Computed values

BaMgB2O5 (C2), +0.5% biaxial strain in the (100) plane
functional: DFT-HSE06
lowest optical-branch frequency at the BZ center (negative for an imaginary mode): 99.04 cm-1